Simulation summary

[HSE06@PBE] ordered In0.5Ga0.5P(11-20) surface in P3m1, 8.0 Å slab: theoretical lowest direct bandgap = 2.439 eV [experiment: bulk In0.5Ga0.5P (alloy, F-43m): band gap 1.9 eV (298 K, direct, random alloy (disordered Ga/In))]
[HISS] ilmenite-type ZnTiO3(10-11) surface, 12.5 Å slab: theoretical lowest direct bandgap = 5.486 eV [experiment: bulk ZnTiO3 (R-3): band gap 3.06 eV]
[HISS+SOC] HfSn2GeO8 in Cmmm, (010) surface, 10.0 Å film: theoretical lowest direct bandgap = 4.018 eV
[HSE06] Ba2Hf3O8 in C2/m: theoretical lowest direct bandgap = 5.828 eV
[r²SCAN] Li5CuO4, (100) film, about 10 Å thick (on the ordered crystal's own axes): theoretical lowest direct bandgap = 1.452 eV
[HSE06] InGa3PAs3(11-20) surface in R3m, 4.0 Å slab: theoretical lowest direct bandgap = 2.480 eV
[sX-LDA] Sc2In2GaN5 in Immm, (010) surface, 4.6 Å film: theoretical lowest direct bandgap = 1.623 eV
[HSE06] CdAl4Sb4S(11-20) surface in R3m, 8.7 Å slab: theoretical lowest direct bandgap = 1.884 eV